Computed values

## Hf3C2S in P63/mmc, no. 194
r2SCAN results
field gradient Vzz (C): 0.65 ×10²¹ V/m²
field gradient's asymmetry (C): 0.00
field gradient Vzz (S): 3.30 ×10²¹ V/m²
field gradient's asymmetry (S): 0.00
quadrupole coupling size (S): 5.54 MHz
highest NQR line (S): 2.77 MHz